r²SCAN+rVV10 run on polar orthorhombic (Pca21) Hf0.25Zr0.75O2 with Y on 6.25% of the cation sites and compensating vacancies on 1.56% of the O sites, zero stress, single Zr23Hf7Y2O63 SQS, homogeneous polarization switching via Pbcm, O ions crossing the cation planes finished: average displacement of the anions with respect to the cations = 0.710 Å, path-averaged dynamical charge of the anion = -2.02 e